Computed values

triclinic NbTa5O15 (space group P1); PBEsol; ΔE_mix vs. Cm Ta2O5 and Cm Nb2O5 1.751 meV/atom